Simulation summary

Within rev-vdW-DF2, N₂H₄(ads) → NH₂NH(ads) + H(ads) on Mo(110) at a C₆H₆ precoverage of 1.7 nm⁻² (periodic surface cell of 1.75 square nanometres) (remark: this method missed its lab check on clean surfaces' barriers) is found to have an energy barrier for the surface reaction from the adsorbed initial state of 0.49 eV and a transition-state energy relative to the separately adsorbed products of 1.81 eV.
Within RPBE//rev-vdW-DF2, the fragmentation of surface-bound CoH(PF₃)₄ into CoH(PF₃)₃ and PF₃ adsorbates on Si-terminated CoSi₂(111) after preadsorption of 4.7 × 10¹⁴ I atoms/cm² (periodic surface cell of 1.49 square nanometres) (remark: only an estimate, as no saddle converged; the reactant is unbound in this method, so this means little) is found to have an energy barrier for the surface reaction from the adsorbed initial state of 1.91 eV.
Within rev-vdW-DF2, AlH₃–N(CH₃)₃ bond cleavage in adsorbed AlH₃(N(CH₃)₃) on Ru(0001) precovered by 11.8 F/nm², giving AlH₃* + N(CH₃)₃* (periodic surface cell of 1.02 square nanometres) (remark: this method missed its lab check on clean surfaces' barriers; an adsorbed state may be short-lived; it may split as it lands; only an estimate, as no saddle converged) is found to have an energy barrier for the surface reaction from the adsorbed initial state of 2.62 eV.
Within optB88-vdW//rev-vdW-DF2, HN(CH₃)₂* dissociating to N(CH₃)₂* + H* on Al/Cu-terminated θ-CuAl₂(101) (remark: the same calculation in rev-vdW-DF2 missed its lab check) is found to have an energy barrier for the surface reaction from the adsorbed initial state of 1.07 eV and an ETS relative to the gas-phase reactant of -0.09 eV.
Within RPBE//rev-vdW-DF2, the reaction Ir(acac)3* → Ir(CH3C(O)CHC(CH2)O)(acac)2* + H* on Ir(100) (acac: acetylacetonate) (remark: the reactant is unbound in this method, so this means little) is found to have an energy barrier for the surface reaction from the adsorbed initial state of 0.72 eV.
Within rev-vdW-DF2, the reaction Ni(iPr-amd)2* → Ni(CH3CH(CH2)NC(CH3)NCH(CH3)CH3)(iPr-amd)* + H* on Al/Ni-terminated NiAl(110) precovered with 12.2 Al per nm² (1.64 nm² cell, iPr-amd: N,N'-diisopropylacetamidinate) (remark: this method missed its lab check on clean surfaces' barriers; the surface itself rearranges) is found to have an energy barrier for the surface reaction from the adsorbed initial state of 1.25 eV.
Within optB88-vdW//rev-vdW-DF2, the O-transfer step from adsorbed HCOO to the Rh(100) surface, HCOO* → HCO* + O* (remark: the same calculation in rev-vdW-DF2 missed its lab check) is found to have an energy barrier for the surface reaction from the adsorbed initial state of 0.92 eV.
the fragmentation of surface-bound RuCl₂(CO)₃ into RuCl₂(CO)₂ and CO adsorbates on Al-terminated RuAl(100) after preadsorption of 13.0 × 10¹⁴ H atoms/cm² (periodic surface cell of 1.07 square nanometres) was studied in rev-vdW-DF2 (remark: this method missed its lab check on clean surfaces' barriers; the layer rearranges into a higher form than its reference, and a lower one may exist; it may split as it lands; the barrier may be too high, as the path starts above the reactants' lowest state), where its energy barrier for the surface reaction from the adsorbed initial state equals 0.72 eV.